DFT results

Within PET-OMat-S (machine-learned potential), VSiC2 (P6_3mc) is found to have a bulk modulus K of 191 GPa.
Within GW (G0W0@PBE), wurtzite cadmium sulfide (P6_3mc) is found to have a calculated smallest valence-to-conduction band gap at the same k-point of 1.962 eV. In the lab, it shows a band gap of 2.4 eV (bulk).
Pb5C3Ge2 (I-4m2) (pressurized to 3 GPa) was studied in PBE, where its DOS near EF (about ±0.2 eV) equals 0.321 states/eV per atom.
Within PBE, CuCr4VS8 (F-43m) (+3% (001) biaxial strain, out-of-plane dimension fixed) (remark: not the ground state) is found to have an average nearest-neighbor distance ⟨dNN⟩ of 2.374 angstrom, a minimum first-shell coordination distance d_min of Cr of 2.392 angstrom and a largest Cr–ligand distance in the first coordination shell of 2.504 angstrom.
Within PBE, ordered Sn0.75Ge0.25O2 (Pmm2) is found to have a total energy with respect to the Immm-ordered phase of 6.745 meV/atom.
Tl2OsCl3Br3 (Fmm2) was studied in PBE (remark: doubtful: it includes the strain energy of another functional's geometry), where its ΔHf equals -0.66 eV per atom.
Within HSE06@PBE, Cd6Te5Se (P31m) (+2.4% biaxial strain in the (0001) plane, other dimensions held) is found to have a calculated band gap of 1.10 eV.
Within LDA, ZnMnSSe (R3m) (remark: not the ground state; doubtful: it includes the strain energy of another functional's geometry) is found to have a ΔHf of -0.29 eV per atom.
Within PBEsol, Ti3Zn (Pm-3m) (in the Ti3Au lattice) is found to have an average nearest-neighbor distance ⟨dNN⟩ of 2.842 angstrom and a ⟨d⟩ from the Zn site to its 12 NNs of 2.842 angstrom.
Ba3Sn2TiO9 (P4/mmm) (biaxially strained by +0.8% in the (100) plane) was studied in rigid-ion Morse (force field), where its volume per atom equals 13.8 A^3/atom.
GeTiO4 (P-42_1m) (biaxially strained by +0.8% in the (001) plane) was studied in PET-OMAD-S (machine-learned potential), where its volume per atom equals 10.0 A^3/atom.
L10 CoPd (biaxially strained by -1% in the (001) plane) was studied in MEAM (force field), where its E_strained − E_unstrained equals 4.680 meV/atom and its ⟨σ∥⟩ (tension positive) equals -5.794 GPa.
Mn2PI (P3m1) was studied in LDA (remark: not the ground state; doubtful: it includes the strain energy of another functional's geometry), where its ΔHf equals 0.41 eV per atom.
ordered LiTa0.5Nb0.5O3 (P4/m) was studied in HSE06@PBE, where its calculated band gap equals 3.92 eV.
ordered CdTe0.5S0.5 (Cm) was studied in B3LYP, where its calculated band gap equals 1.96 eV.
CsRbMnCl4 (I4mm) (spins ferromagnetic) was studied in PW91, where its calculated band gap equals 1.39 eV.
Within MACE-MPA-0 (machine-learned potential), MgAl (R-3m) is found to have a volume per atom of 19.6 A^3/atom.
Within PET-OMAD-S+D3(BJ) (machine-learned potential), B6AlSb7 (Cm) is found to have a volume per atom of 18.6 A^3/atom.
Within PBEsol, ordered PbMo0.5W0.5O4 (I-4) (-2% axial strain in the [110] direction) is found to have an E_strained − E_unstrained of 1.813 meV/atom and a uniaxial tensile stress (negative in compression) of -1.879 GPa.
HfGe4SiN8 (C2/m) was studied in HSE06@PBE, where its calculated band gap equals 2.24 eV.
Within MACE-MPA-0 (machine-learned potential), HfSn2GeO8 (Pmmm) (biaxially strained by -0.8% in the (100) plane) is found to have an E_strained − E_unstrained of 1.461 meV/atom and a ⟨σ∥⟩ (tension positive) of -2.475 GPa.
ordered CuS0.5Se0.5 (P3m1) (biaxially strained by -1.5% in the (0001) plane) was studied in PBEsol, where its volume per atom equals 17.3 A^3/atom.
Within PBEsol, Cu3Sn4O12 (Im-3) is found to have a total magnetic moment per atom of 0.05 μB per atom.
Within r2SCAN, AgNiGaF6 (P-31c) is found to have a total magnetic moment per atom of 0.22 μB per atom.
Within LDA, ordered NiGe0.25Si0.75 (P2_1/m) is found to have a DOS near EF (about ±0.4 eV) of 0.285 states/eV per atom.
NbMoCN (C2) (biaxially strained by -3% in the (001) plane) was studied in PBEsol, where its calculated band gap equals 0.00 eV.
Within LDA, half-Heusler YNiBi (F-43m) is found to have an arithmetic mean of the Voigt and Reuss shear moduli of 60.58 GPa, a Young's modulus (Voigt–Reuss–Hill average) of 151.5 GPa, a C11 of 203.2 GPa, a C12 of 50.19 GPa and a C44 of 51.80 GPa.
Within revPBE+D3(BJ), LaAgZn (P-6m2) (+2% axial strain in the [11-20] direction) is found to have a DOS near EF (about ±0.2 eV) of 0.586 states/eV per atom, an E_strained − E_unstrained of 3.013 meV/atom and a uniaxial tensile stress (negative in compression) of 1.887 GPa.
fcc copper was studied in LDA (remark: doubtful), where its DOS near EF (about ±0.2 eV) equals 0.288 states/eV per atom, its arithmetic mean of the Voigt and Reuss shear moduli equals 65.72 GPa, its Young's modulus (Voigt–Reuss–Hill average) equals 177.8 GPa, its C11 equals 246.2 GPa, its C12 equals 178.7 GPa and its C44 equals 102.4 GPa. As measured, it has a shear modulus of 48 GPa (polycrystal, 293 K), a Young's modulus of 130 GPa (fcc, 298 K), a C11 of 170 GPa (fcc), a C12 of 121.4 GPa (cubic, single crystal, 298 K) and a C44 of 75.1 GPa (A1, single crystal, 298 K, adiabatic).
Within PBEsol, ordered CsSn0.5Ge0.5Cl3 (P4/mmm) (remark: without LO-TO splitting) is found to have a top zone-centre optical mode of 235 cm-1.
Within PBE, KScO2 (R-3m) (biaxially strained by +1.6% in the (0001) plane) is found to have a volume per atom of 14.4 A^3/atom.
rock-salt InN (Fm-3m) was studied in LDA, where its calculated smallest valence-to-conduction band gap at the same k-point equals 0.997 eV. When InN (P63mc) is measured, the band gap is 0.7 eV (300 K, direct).